Simulation summary

Calculations on Cr impurity at the Sigma 3 (112) symmetric tilt boundary about [1-10] in bcc Mo (1 solute atom per 0.73 nm²) with DFT-PBEsol (remark: the same calculation in r2SCAN missed its lab check) yield a minimum segregation energy over all sites, relative to a substitutional site in bulk Mo (negative if bound) of -0.05 eV.